{"formula": "AlO6TeY", "sg": "P-31c, trigonal", "case": "vacant tellurium site, growth conditions giving the lowest defect formation energy", "xc": "r2SCAN with HSE06 band edges", "formation energy E_f of the defect with charge +3 for a Fermi level at the top of the valence band [eV]": 4.81, "formation energy E_f of the defect with charge +2 for a Fermi level at the top of the valence band [eV]": 6.18}
{"formula": "Ca3O4Sr", "sg": "Pm-3m, cubic", "case": "substitutional iron on the calcium site, growth conditions giving the lowest defect formation energy", "xc": "r2SCAN with HSE06 band edges", "formation energy E_f of the defect with charge +4 for a Fermi level at the top of the valence band [eV]": -1.48, "formation energy E_f of the defect with charge +3 for a Fermi level at the top of the valence band [eV]": -2.03, "formation energy E_f of the defect with charge +2 for a Fermi level at the top of the valence band [eV]": -2.00, "formation energy E_f of the defect with charge +1 for a Fermi level at the top of the valence band [eV]": -1.07}